MgPtB2O6 in R-3 by r²SCAN => average self-force constant of Mg 149 N/m, average self-force constant of Pt 725 N/m, average self-force constant of B 620 N/m, average self-force constant of O 376 N/m
Sr3AlHO4 in I4/mcm by r²SCAN => r.m.s. amplitude of thermal vibration of Sr along the c-axis at T = 298 K 0.082 Å, root mean square atomic displacement (Sr, ⊥ c, 298 K) 0.085 Å, r.m.s. amplitude of thermal vibration of Al along the c-axis at T = 298 K 0.058 Å, root mean square atomic displacement (Al, ⊥ c, 298 K) 0.071 Å, r.m.s. amplitude of thermal vibration of O along the c-axis at T = 298 K 0.082 Å, root mean square atomic displacement (O, ⊥ c, 298 K) 0.106 Å
CuLa4O7 in C2/m, calculated at 300 K by r²SCAN => size of cubic forces relative to harmonic forces in per cent for classical thermal motion 15, percent of heat-carrying phonon scattering due to four-phonon processes 11, percent of lattice heat conduction due to interband phonon tunneling 11
GaCdSbSe in R3m, free holes by r2SCAN + SOC (remark: The undoped crystal's own electrons and holes change the coefficient by 10 μV/K or more up to 10¹⁸ per cm³ at 600 K and up to 10¹⁸ at 900 K, and the second set's often at heavier doping and lower temperature too. Those values hang on the gap, and on giving electrons and holes the same relaxation time. r2SCAN usually makes a gap too narrow. HSE06 gives these bands a gap of 0.74 eV) => thermoelectric power at 600 K and a carrier density of 1e+18 cm⁻³ 419 μV K⁻¹, thermoelectric power at 600 K and a carrier density of 1e+19 cm⁻³ 246 μV K⁻¹, thermoelectric power at 600 K and a carrier density of 1e+20 cm⁻³ 117 μV K⁻¹
AlNa3K6Sb4 in P6_3/mmc by r2SCAN+rVV10 => rms vibrational amplitude of potassium along a single axis at T = 298 K 0.160 Å, rms vibrational amplitude of sodium along a single axis at T = 298 K 0.167 Å, rms vibrational amplitude of aluminum along a single axis at T = 298 K 0.121 Å, rms vibrational amplitude of antimony along a single axis at T = 298 K 0.130 Å
BaLiBO3 in P2_1/c by r²SCAN => E above hull 0.0 meV/atom, E_coh 5.89 eV per atom, density 4.46 g/cm³
ZrGaSbO6 in P4_2nm by r²SCAN (remark: signs depend on the cell's orientation) => piezoelectric strain tensor component d15 -4.1 pC/N, piezoelectric strain tensor component d31 -1.0 pC/N, piezoelectric strain tensor component d33 1.0 pC/N
GaCd2AgSe4 in Pm by r2SCAN + SOC (remark: The undoped crystal's own electrons and holes change the coefficient by 10 μV/K or more up to 10²⁰ per cm³ at 300 K, up to 10²⁰ at 600 K and up to 10²⁰ at 900 K, and the second set's often at heavier doping and lower temperature too. Those values, of which some even have their sign reversed, hang on the gap, and on giving electrons and holes the same relaxation time. r2SCAN usually makes a gap too narrow. HSE06 gives these bands a gap of 0.02 eV) => intrinsic conductivity per unit relaxation time (σ/τ) at T = 300 K 3.4 ×10¹⁸ per Ω m s, intrinsic conductivity per unit relaxation time (σ/τ) at T = 600 K 7.9 ×10¹⁸ per Ω m s, intrinsic conductivity per unit relaxation time (σ/τ) at T = 900 K 12 ×10¹⁸ per Ω m s
LaIrGe3 in I4mm by PBEsol + SOC => phonon cutoff energy 35 meV
Se2S in C2 by r2SCAN+rVV10 and r2SCAN => strongest IR peak position 189 cm-1, integrated intensity of the strongest infrared absorption band 37.2 km/mol, total IR intensity 94.4 km/mol, wavenumber of the highest-lying longitudinal polar phonon 331 cm-1
Ag2Y2Se3S in Cm by r²SCAN => electron Fröhlich coupling constant 1.01, electron polaron binding energy E_p 30 meV, electron polaron effective mass 0.48 m_0, hole Fröhlich parameter α_h 1.19, binding energy of the hole polaron 35 meV, polaron mass for holes 0.70 m_0
CaGeSiO5 in C2/c, calculated at 300 K by r²SCAN => lattice contribution to the thermal conductivity parallel to a 6.6 W m⁻¹ K⁻¹, phonon thermal conductivity along b 7.1 W m⁻¹ K⁻¹, c-axis lattice thermal conductivity 6.5 W m⁻¹ K⁻¹
NiSi3P4 in I-42m by r2SCAN + SOC (remark: The undoped crystal's own electrons and holes change the coefficient by 10 μV/K or more up to 10¹⁹ per cm³ at 600 K and up to 10²⁰ at 900 K, and the second set's often at heavier doping and lower temperature too. Those values hang on the gap, and on giving electrons and holes the same relaxation time. r2SCAN usually makes a gap too narrow. HSE06 gives these bands a gap of 0.90 eV) => thermopower S (undoped, a direction, 300 K) -27 μV K⁻¹, thermopower S (undoped, a direction, 600 K) -4 μV K⁻¹, thermopower S (undoped, a direction, 900 K) -9 μV K⁻¹, intrinsic Seebeck coefficient along the c axis at 300 K 648 μV K⁻¹, intrinsic Seebeck coefficient along the c axis at 600 K 197 μV K⁻¹, intrinsic Seebeck coefficient along the c axis at 900 K 71 μV K⁻¹
ZnCuLaP2 in P3m1, calculated at 600 K by r²SCAN => median mean free path Λ of thermal energy carriers 14 nm, thermal-conductivity-weighted median phonon group velocity 2.5 km s⁻¹, κ-weighted median phonon relaxation time 5.2 ps
FeNd4OS6 in P6_3mc by HSE06 => electronic part of the relative permittivity (ε_el) 6.56, RI 2.56, birefringence magnitude 0.040, below-gap reflectance 0.192, electronic polarizability 39.4 Å³ per formula unit
Pt2KSe3 in R-3m by r2SCAN and r2SCAN+rVV10 => static dielectric constant ε_0 11.1